Computed values

[r2SCAN on HSE06 geometries] aluminum nitride (AlN), substitutional Ga impurity at the Al site next to a substitutional Zn impurity at the Al site, charge 0, spin 1/2, about Cs symmetry, nucleus: N with 4 Al at 1.89 to 1.90 Å, 2.92 Å from the atom with the most spin, mean of 2 alike (remark: in a test radical the isotropic part was over 25% off the all-electron value): a_iso(¹⁴N) = 3.40 MHz, axial part b of the ¹⁴N hyperfine interaction (A∥ = a_iso + 2b) = 2.57 MHz